[WC] orthorhombic Pt1 Ru7 (Fmm2, orthorhombic), +2% uniaxial strain along [010]: electronic density of states near the Fermi level (within about 0.2 eV) = 0.915 states/eV per atom
[r²SCAN] tetragonal Au4 Li2 Y1 (I4/mmm, tetragonal), on the lattice of YAu4Ag2: electronic density of states near the Fermi level (within about 0.2 eV) = 0.440 states/eV per atom
[GGA-PBEsol] tetragonal Mg4 N1 Sc2 (I4/mmm, tetragonal): electronic density of states near the Fermi level (within about 0.2 eV) = 1.053 states/eV per atom, arithmetic mean of the Voigt and Reuss shear moduli = 34.52 GPa, Hill-averaged Young's modulus = 86.12 GPa, single-crystal elastic constant C11 = 97.49 GPa, single-crystal elastic constant C12 = 50.62 GPa, single-crystal elastic constant C13 = 36.07 GPa
[r²SCAN] hexagonal dinickel germanide (Ni₂Ge) (P6₃/mmc, hexagonal): electronic density of states near the Fermi level (within about 0.2 eV) = 0.582 states/eV per atom
[MS-B86bl] Sr4GaSi3 (Pmm2), +1% uniaxial strain along [001]: electronic density of states near the Fermi level (within about 0.2 eV) = 0.290 states/eV per atom
[r²SCAN] Cu2ZnPbS4 (I-42m): electronic density of states near the Fermi level (within about 0.2 eV) = 0.256 states/eV per atom
[r²SCAN] monoclinic Te4 Ti3 (C2/m, monoclinic), at 3 GPa: electronic density of states near the Fermi level (within about 0.2 eV) = 0.742 states/eV per atom
[r²SCAN] SmScSi (I4/mmm): electronic density of states near the Fermi level (within about 0.2 eV) = 1.507 states/eV per atom, spin polarisation of the electronic states near the Fermi level = 85.88 %, largest atomic spin magnetic moment = 5.380 μB